DFT results

| formula | symmetry | theory | result |
|---|---|---|---|
| La5Ir2Zn5 | C2/m | r2SCAN+D3(BJ)-ATM | DOS near EF (about ±0.4 eV) 0.804 states/eV per atom |
| triclinic Nb3TaTi2 | #2 | GGA-PBEsol | Debye temperature from elastic constants 274.7 K |